DFT results

According to HSE06 on r²SCAN geometries, an H atom (of a hydroxyl; nearest O at 0.981 and 1.92 Å; its O has In at 2.19 Å (which has 6 O), In at 2.27 Å (5 O)) at interstitial H (charge -1; as a hydroxyl; nearest metals Ga at 2.4 Å, In at 2.5 Å, In at 2.7 Å, In at 2.9 Å and In at 3.1 Å) in a-InGaZnO4 (remark: such values missed their lab check, which had only other elements; a learned potential made the glass; metals trap two of the electrons, and in HSE06 such forms are almost never as stable as charge +1; includes a lasting rearrangement of the glass) has a ²H quadrupole coupling constant C_Q of 0.248 MHz and an EFG asymmetry parameter η of 0.05.